First-principles data

crystal & case & method & remark & lower limit of the ALD temperature window (scanned from 50 to 400 °C) [°C] \\
\hline
thermal ALD of Ir on Ir(111) from Ir(CH2CHCHCH2)Cp, then O2, then H2 & doses: 10 Pa for 2 s then 100 Pa for 10 s then 100 Pa for 10 s, with 5 s purges & a mean-field microkinetic model on r2SCAN+rVV10//rev-vdW-DF2 (worse than guessing on published processes) & this model missed its lab check; the model has no sink for the precursor's carbon, so any that stays limits growth; the window has gaps & 125 \\
thermal ALD of Ru on Ru(0001) from Ru(EtCp)(dmpd), then H2O & doses: 10 Pa for 2 s then 100 Pa for 10 s, with 5 s purges, dmpd: 2,4-dimethylpentadienyl & a mean-field microkinetic model on r2SCAN+rVV10//rev-vdW-DF2 (worse than guessing on published processes) & this model missed its lab check; the model has no sink for the precursor's carbon, so any that stays limits growth; near this end, the cycles swing, perhaps falsely, and their mean is taken & 350 \\
thermal ALD of Rh on Rh(111) using Rh(acac)(CO)$_{2}$ and O$_{3}$ & doses: 10 Pa for 2 s then 100 Pa for 10 s, with 5 s purges, acac: acetylacetonate & a mean-field microkinetic model on optB88-vdW//rev-vdW-DF2 (worse than guessing on published processes) & this model missed its lab check; the model has no sink for the precursor's carbon, so any that stays limits growth & 125 \\